Formula	Symmetry	Case	Functional	Remark	Result	experiment
CuGeAsTe	No. 160	-	r²SCAN+rVV10	without scattering by electrons; metallic, and in good metals electrons carry most of the heat; the lattice part leaves out scattering by electrons, so may be too high	electronic thermal conductivity by Wiedemann Franz at 300 K (r2SCAN) 15.00 W/(m K); lattice thermal conductivity along a at 300 K by the Boltzmann equation in r2SCAN 13.30 W/(m K); lattice thermal conductivity along b at 300 K by the Boltzmann equation in r2SCAN 13.30 W/(m K); lattice thermal conductivity along c at 300 K by the Boltzmann equation in r2SCAN 12.68 W/(m K); mean lattice thermal conductivity with one isotope of each element at 300 K by the Boltzmann equation in r2SCAN 13.46 W/(m K); lattice thermal conductivity in its best direction at 300 K by the Boltzmann equation in r2SCAN 13.30 W/(m K)	-
C14 VBe$_2$	-	-	DFT-r2SCAN	the magnetic order is undecided	net magnetic moment 0.00 μB per atom	-
AlTa2O6	Cmmm	-	r²SCAN0	-	formation energy -3.11 eV per atom	-
Li$_2$PbGeS$_4$	No. 121	-	Boltzmann equation in r²SCAN+rVV10	-	share of the lattice thermal conductivity that is tunnelling between modes at 300 K by the Boltzmann equation in r2SCAN 27.95 %; ratio of the best direction's lattice thermal conductivity to the worst's at 300 K by the Boltzmann equation in r2SCAN 1.27; lattice thermal conductivity in its worst direction at 300 K by the Boltzmann equation in r2SCAN 0.75 W/(m K); mean width of the phonons, as a share of their frequency, at 300 K by the Boltzmann equation in r2SCAN 6.78 %; mean lattice thermal conductivity at 300 K by the Boltzmann equation in r2SCAN 0.88 W/(m K)	-
HfSi2O6	P42/mnm	-	DFT-r2SCAN	-	formation energy -3.00 eV per atom	-
pyrochlore Gd$_2$Sn$_2$O$_7$(1 1 0) slab	-	-	DFT-r2SCAN	-	surface energy 2.04 J/m²	-
VFe	No. 221	-	DFT-r2SCAN	-	density 7.01 g/cm³; energy above competing phases 55 meV/atom; cohesive energy 4.72 eV/atom; states at Fermi level 0.81 per eV per atom	-
fluorite-type YbF$_2$	-	-	DFT-r2SCAN	without scattering by electrons	lattice thermal conductivity along a at 300 K by the Boltzmann equation in r2SCAN 4.58 W/(m K); lattice thermal conductivity along b at 300 K by the Boltzmann equation in r2SCAN 4.58 W/(m K); lattice thermal conductivity along c at 300 K by the Boltzmann equation in r2SCAN 4.58 W/(m K); mean lattice thermal conductivity with one isotope of each element at 300 K by the Boltzmann equation in r2SCAN 4.59 W/(m K); lattice thermal conductivity in its best direction at 300 K by the Boltzmann equation in r2SCAN 4.58 W/(m K)	-
Ba$_2$Sr$_6$MnTi$_7$O$_{24}$	No. 35	-	r²SCAN+U	-	formation energy -3.33 eV per atom	-
PbCu$_2$CdSeS$_3$	No. 8	-	DFT-r2SCAN	-	net magnetic moment 0.00 μB per atom	-
MoB$_3$(01$\bar{1}$2) slab	No. 166	-	DFT-r2SCAN	-	work function 5.37 eV	-
cubic CdS	No. 216	-	G0W0@r²SCAN	-	electrons' onset of fast impact ionisation by G0W0 8.35 eV; theoretical band gap by G0W0, as the ionisation rates use it 2.36 eV; holes' onset of fast impact ionisation by G0W0 12.3 eV; lifetime of electrons 15 eV above the conduction bottom by G0W0 0.70 fs	band gap 2.42 eV (sphalerite, 298 K)
Sc$_8$ZrN$_6$	No. 148	-	DFT-r2SCAN	-	phonon-limited resistivity at 300 K along the best direction in r2SCAN 17.54 μΩ cm	-
α-PdBi2	C2/m	-	r²SCAN+rVV10	-	spin polarisation of the current, negative for the minority spin 0.00 %; root-mean-square Fermi velocity 8.04 10⁵ m/s; lowest plasma frequency of any direction 4.28 eV; resistivity times mean free path 17.1 10⁻¹⁶ Ω m²; resistivity times mean free path, along the best axis 15.2 10⁻¹⁶ Ω m²; resistivity times mean free path, along the worst axis 22.2 10⁻¹⁶ Ω m²	-
ZnGaPS	No. 160	-	DFT-r2SCAN	-	shear modulus 47 GPa; Young's modulus 118 GPa	-
Ca$_2$CdSeS$_2$	No. 63	-	a fit to the RPA's screening (on r²SCAN's bands)	-	inverse range of the screening 1.20 Å⁻¹	-
Sr$_3$Ga$_2$O$_6$	No. 139	-	HSEsol	-	volume 13.2 Å³ per atom	-
Ta$_2$TeSe$_2$	No. 11	-	r²SCAN+rVV10, from the Fermi surface	-	mean plasma frequency 1.64 eV	-
post-perovskite CaPtO$_3$	-	-	r²SCAN+rVV10	-	shear modulus 83 GPa; Young's modulus 215 GPa	-
SrMo$_2$O$_4$(AsO$_4$)$_2$	No. 14	-	DFT-HSE06	-	theoretical least direct gap 4.43 eV; theoretical band gap with spin-orbit coupling 4.33 eV	-
Tb$_2$CoOs$_3$	No. 166	-	DFT-r2SCAN	-	shear modulus 43 GPa; Young's modulus 120 GPa	-
Th2N2Se	P-3m1	-	DFT-r2SCAN	-	bulk modulus 123 GPa	-
Sr3Pt4Cd7	Immm	-	DFT-r2SCAN	-	density 9.29 g/cm³; energy above competing phases 43 meV/atom; cohesive energy 3.10 eV/atom; states at Fermi level 0.41 per eV per atom	-
BeHCl	Cmc21	-	r²SCAN+rVV10	-	volume 14.2 Å³ per atom	-
Zr$_3$GeO$_8$	No. 121	-	r²SCANh, of the electrons alone, at long wavelengths	-	birefringence 0.078; refractive index 2.133	-
Zr$_2$RuSi$_2$	No. 12	-	DFT-r2SCAN	-	formation energy -0.97 eV per atom	-
BaBi$_2$O$_4$	No. 12	-	DFT-r2SCAN	-	volume 21.5 Å³ per atom	-
YCo2B2C	I4/mmm	(101) surface, no spin	DFT-PBEsol	-	surface energy 2.61 J/m²	-
Pd$_2$InAs(2 3 0) slab	No. 14	-	DFT-r2SCAN	-	work function 4.59 eV	-
Ta$_2$Te	No. 129	-	Eliashberg theory (on r²SCAN's linear response, with PBEsol's spin-orbit correction)	-	coherence length without defects in r2SCAN, with any correction for spin-orbit coupling 21 nm; product of λ and the phonons' mean square energy in r2SCAN, with any correction for spin-orbit coupling 170 meV²; logarithmic mean energy of the phonons that couple in r2SCAN, with any correction for spin-orbit coupling 11.4 meV	-
orthorhombic Sb$_2$Se$_3$	No. 62	-	r²SCAN+rVV10	-	density 5.74 g/cm³; energy above competing phases -51 meV/atom; cohesive energy 3.03 eV/atom	density 5.81 g/cm³ (300 K), cohesive energy 2.82 eV per atom (heats of formation)
wurtzite-stannite Cu$_2$MgSiSe$_4$	-	-	AMSET without the carriers' screening of phonons (r²SCAN's bands fitted to HSE06's, with spin-orbit coupling)	-	share of polar phonons in the pure crystal's scattering of holes at 900 K 96 %; ratio of the best axis's peak power factor with holes at 900 K by AMSET to the worst axis's at that doping 3.0; peak power factor with holes at 900 K by AMSET along the best axis 18.9 μW/(cm K²); conductivity with 10¹⁹ holes per cm³ at 900 K by AMSET 11 S/cm; mobility with 10¹⁹ holes per cm³ at 900 K by AMSET 7 cm²/(V s)	-